First-principles data

Formula  Space group  System  Theory  Surface energy σ [J m⁻²]
(221)-oriented ZnGa7Al7PbAs16 surface  C2  -  r2SCAN  0.76
LiTa3Os4 intermetallic  I41/amd  (103) face  r2SCAN  3.19